Calculated properties

crystal	system	theory	remark	contact hyperfine coupling to the Zn-67 nucleus [MHz]	smallest-magnitude ⁶⁷Zn A-tensor principal component [MHz]	intermediate-magnitude principal value of the ⁶⁷Zn hyperfine tensor [MHz]	⁶⁷Zn HFC tensor principal value of greatest magnitude [MHz]
amorphous InGaZnO4 of low density (4.75 g/cm³)	Zn atom (neighbours O at 1.91, 1.93, 2.00 and 2.02 Å; nearest metal Ga at 2.75 Å; 4.55 Å from the defect) at an O vacancy (charge +1; the missing O was bonded to 2 In and 1 Ga; nearest metals Ga at 1.8 Å, In at 2.1 Å, Zn at 3.3 Å, In at 3.5 Å and In at 3.7 Å)	r²SCAN	not checked against measurements; a learned potential made the glass; the isotropic part lacks core polarization; this form is never the stable one in HSE06	17.5	15.7	17.2	19.6
amorphous Ga-Zn oxide (Ga:Zn = 1:1)	Zn atom (neighbours O at 1.92, 1.93 and 2.00 Å; H at 1.67 Å; nearest metal Zn at 2.69 Å; 1.67 Å from the defect) at interstitial H (charge 0; as H on metal; nearest metals Zn at 1.7 Å, Zn at 1.9 Å, Ga at 3.1 Å, Zn at 3.4 Å and Ga at 3.6 Å)	r²SCAN	a learned potential made the glass; the structure isn't a minimum in HSE06; the isotropic part lacks core polarization; this form is never the stable one in HSE06	31.3	15.8	25.3	52.8
amorphous InGaZnO_x (In/Ga/Zn molar ratio 1/3/6)	Zn atom (neighbours O at 1.87, 1.96, 2.01 and 2.08 Å; nearest metal Zn at 2.93 Å; 3.71 Å from the defect) at interstitial H (charge 0; as H on metal; nearest metals Zn at 1.7 Å, Zn at 1.7 Å, Zn at 2.8 Å, Zn at 3.0 Å and Zn at 3.1 Å)	r²SCAN	a learned potential made the glass; the structure isn't a minimum in HSE06; the isotropic part lacks core polarization; this form is never the stable one in HSE06	-8.2	-7.3	-8.0	-9.3
amorphous GaZnO_x (Ga/Zn = 1/2)	Zn atom (neighbours O at 1.87, 1.94 and 1.95 Å; nearest metal Zn at 2.98 Å; 2.09 Å from the defect) at an O vacancy (charge +1; the missing O was bonded to 1 Ga and 3 Zn; nearest metals Ga at 2.0 Å, Zn at 2.1 Å, Zn at 2.3 Å, Zn at 2.4 Å and Zn at 3.5 Å)	LAK on r2SCAN geometries	not checked against measurements; a learned potential made the glass; the isotropic part lacks core polarization; this form is never the stable one in HSE06	27.2	21.7	25.2	34.9